Calculated properties

Na2Mg3SnAs4 (space group Cm) by r2SCAN+rVV10 -> electrons per atom (filled shells, Sn 5s) 1.3, band centre from the valence band top (filled shells, Sn 5s) -7.99 eV, electrons per atom (filled shells, Sn 5p) 2.3, electrons per atom (filled shells, As 4s) 1.7, band centre from the valence band top (filled shells, As 4s) -10.07 eV, electrons per atom (filled shells, As 4p) 4.5
ordered BaSe1.5S0.5 (space group P1) by r2SCAN+rVV10 -> electron density of states mass 2.7 m_e, effective density of conduction states at 300 K 1.1e+20 per cm³, distance to the next conduction band 0.21 eV, hole mass 1.5 m_e, hole density of states mass 2.2 m_e, effective density of valence states at 300 K 8.2e+19 per cm³
Mn2Am2O7 (space group Fd-3m) by HSE06 -> calculated gap of one spin 4.44 eV
Ba7Ge(BO3)6 (space group R-3) by r2SCAN -> field gradient Vzz (Ge) -0.43 ×10²¹ V/m², field gradient's asymmetry (Ge) 0.00, quadrupole coupling size (Ge) 2.05 MHz, highest NQR line (Ge) 0.342 MHz, field gradient Vzz (B) 2.54 ×10²¹ V/m², field gradient's asymmetry (B) 0.39